Calculated properties

Formula  System  Method  Result
zinc selenide  Al_{Zn}-Cl_{Se}  r2SCAN  E_rel (lowest found at r = 4.7 Å, q = +2, zero at the nearest pair) -0.17 eV
monoclinic gallium oxide  Ge_{Ga}-In_{Ga}  r2SCAN  E_rel (lowest found at r = 4.47 Å, q = +1, zero at the nearest pair) 0.01 eV